HISS run on SiO₂ on (001) silicon, Si dangling bond (backed by three Si, a model of the Pb1 centre) with added H near the interface, distance from interface 2 into the Si: 0.7 Å (remark: one site in one model; shallow levels aren't counted; a lower structure may be missing) finished: charge state stable for all Fermi levels in the Si band gap = 0.00 e